DFT results

Within DFT (PBEsol), a boron-for-silicon substitution (B_Si) in monoclinic MgZnSiO4 (C2/m) (1 in every 4 substituted) is found to have a total spin moment per cell of 1 μ_B and a maximum spin magnetic moment on a single atom of 0.212 μ_B. Within DFT (PBEsol), Pb substituting for Ir in Sr4IrO6 (R-3c) (1 in 4) is found to have a total spin moment per cell of 3 μ_B and a maximum spin magnetic moment on a single atom of 0.561 μ_B. Within vdW-DF, a nickel-for-zinc substitution (Ni_Zn) in chalcopyrite zinc silicon arsenide (1 in every 8 substituted) (remark: doubtful: the moment doesn't fit the electron count, so bands are partly filled on this k-mesh) is found to have a total spin moment per cell of 1.299 μ_B and a maximum spin magnetic moment on a single atom of 0.672 μ_B. A cobalt-for-copper substitution (Co_Cu) in rhombohedral Sr2CuO2At (R-3m) (1 in every 4 substituted) was studied in DFT-LDA, where its total spin moment per cell equals 2 μ_B and its maximum spin magnetic moment on a single atom equals 1.766 μ_B. Within HSE06 hybrid DFT, the neutral hydrogen interstitial (H_i) in rhombohedral GeSi11 (R3) (simulation box of 48 atoms) (remark: doubtful) is found to have a total spin moment per cell of 1 μ_B. Within DFT-LDA, a bismuth-for-silicon substitution (Bi_Si) in sillimanite (Al2SiO5) (Pnma) (1 in every 4 substituted) is found to have a total spin moment per cell of 0.970 μ_B and a maximum spin magnetic moment on a single atom of 0.294 μ_B. A titanium-for-phosphorus substitution (Ti_P) in trigonal BaMnP2S8 (P-3) (1 in every 6 substituted) was studied in r2SCAN meta-GGA, where its total spin moment per cell equals 8.003 μ_B and its maximum spin magnetic moment on a single atom equals 3.143 μ_B. Within r2SCAN meta-GGA, a bismuth-for-nickel substitution (Bi_Ni) in L12 PtNi3 (1 in every 24 substituted) (remark: doubtful) is found to have a total spin moment per cell of 21.1 μ_B. Within TASK, a selenium-for-chlorine substitution (Se_Cl) (site 1 of 2) in monoclinic Cs4AuHCl2 (P2/m) (1 in every 8 substituted) is found to have a total spin moment per cell of 1.005 μ_B. An indium-for-zinc substitution (In_Zn) in monoclinic Rb2CaZn2S4 (C2/m) (1 in every 8 substituted) was studied in r2SCAN+rVV10, where its total spin moment per cell equals 1 μ_B and its maximum spin magnetic moment on a single atom equals 0.205 μ_B. Within DFT (PBEsol), a neutral selenium antisite on the silver site (Se_Ag) in monoclinic SrYAgSe3 (C2/m) (simulation box of 36 atoms) (remark: doubtful) is found to have a total spin moment per cell of 0.333 μ_B and a maximum spin magnetic moment on a single atom of 0.069 μ_B. A germanium-for-sulfur substitution (Ge_S) (site 1 of 3) in 6H-zinc sulfide (1 in every 24 substituted) was studied in r2SCAN+D3(BJ) (remark: doubtful: the moment doesn't fit the electron count, so bands are partly filled on this k-mesh), where its total spin moment per cell equals 0.875 μ_B and its maximum spin magnetic moment on a single atom equals 0.217 μ_B. An antimony-for-selenium substitution (Sb_Se) (site 7 of 7) in trigonal Mo3VSe7Te (P3m1) (14.3% Sb doping) was studied in HSE06+D3(BJ), where its total spin moment per cell equals 1.927 μ_B and its maximum spin magnetic moment on a single atom equals 1.369 μ_B. Within DFT (PBEsol), W substituting for Al in rhombohedral LaAlO3 (R-3c) (1 in 8) is found to have a total spin moment per cell of 3 μ_B. A neutral vacant gallium site (Va_Ga) in tetragonal Y3Fe4Ga4 (I-42m) (simulation box of 33 atoms) was studied in HSE06 hybrid DFT (remark: doubtful: the cells may differ in a second way, such as a distortion that only some of them made, so their differences needn't come from the stated change), where its total spin moment per cell equals 32.75 μ_B and its maximum spin magnetic moment on a single atom equals 3.125 μ_B. A scandium-for-tungsten substitution (Sc_W) in wolframite-type magnesium tungstate (1 in every 4 substituted) was studied in MGGAC, where its total spin moment per cell equals 3.006 μ_B and its maximum spin magnetic moment on a single atom equals 0.711 μ_B. Within DFT-LDA, a ruthenium-for-molybdenum substitution (Ru_Mo) in epsilon-molybdenum trioxide (1 in every 8 substituted) is found to have a total spin moment per cell of 2 μ_B and a maximum spin magnetic moment on a single atom of 0.953 μ_B. Within DFT (PBEsol), a neutral vacant titanium site (Va_Ti) (site 1 of 3) in monoclinic Ti3GeO8 (P2) (simulation box of 24 atoms) is found to have a total spin moment per cell of 4 μ_B and a maximum spin magnetic moment on a single atom of 0.460 μ_B. Within r2SCAN meta-GGA, a molybdenum-for-ruthenium substitution (Mo_Ru) in cubic RuCuAl (F-43m) (25% Mo doping) is found to have a total spin moment per cell of 2 μ_B and a maximum spin magnetic moment on a single atom of 0.718 μ_B. Within HSE06 hybrid DFT, Cr substituting for Ni (4-fold site) in Ni2Mo3O8 (P63mc) (1 in 4) (remark: doubtful: the run may have ended in a false, metastable or unconverged electronic or spin state) is found to have a total spin moment per cell of 6 μ_B. Within HLE17, a neutral vacant rubidium site (Va_Rb) in monoclinic rubidium rhodizonate (C2/m) (simulation box of 28 atoms) is found to have a total spin moment per cell of 0.999 μ_B and a maximum spin magnetic moment on a single atom of 0.110 μ_B. Te substituting for Br in NbOCl2Br (C2) (1 in 6) was studied in MS1, where its total spin moment per cell equals 0.999 μ_B and its maximum spin magnetic moment on a single atom equals 0.497 μ_B. A neutral O interstitial in MgV2O2F6 (C2) (33-atom cell) was studied in DFT (PBEsol), where its total spin moment per cell equals 6 μ_B and its maximum spin magnetic moment on a single atom equals 0.911 μ_B. A gallium-for-germanium substitution (Ga_Ge) in tetragonal Cs3GeF7 (P4/mbm) (1 in every 4 substituted) was studied in DFT (PBEsol), where its total spin moment per cell equals 1 μ_B and its maximum spin magnetic moment on a single atom equals 0.199 μ_B.